Simulation summary

Formula	Space group	Method	off-diagonal share of the phonon thermal conductivity at room temperature (r2SCAN including dispersion interactions) [%]	max-to-min anisotropy ratio of the phonon thermal conductivity at room temperature from r²SCAN BTE calculations	Lattice contribution to the thermal conductivity along the least conducting axis at room temperature, calculated by solving the BTE with the r²SCAN functional [W/(m K)]	Mean fractional phonon linewidth ⟨Γ/ω⟩ at room temperature from vdW-corrected r²SCAN [%]	r2SCAN BTE lattice thermal conductivity at room temperature, averaged over x, y and z [W/(m K)]
HgZnSeS	R3m, no. 160	Boltzmann equation in r2SCAN+rVV10	5.10	2.33	0.87	5.3	1.63
LaAs2	P21/c	Boltzmann equation in r2SCAN+rVV10	2.41	1.31	3.93	1.1	4.58
In5GeSb3Te	P1	Boltzmann equation in r2SCAN+rVV10	1.64	1.07	5.60	1.4	5.79
CuAlSeS	I212121, no. 24	Boltzmann equation in r2SCAN+rVV10	2.07	1.07	5.64	2.5	5.83